According to HSE12s, the (11-20) surface of MgIn2As2 (P63/mmc) (8.1 Å film) has an ionization potential (IP) of 4.48 eV.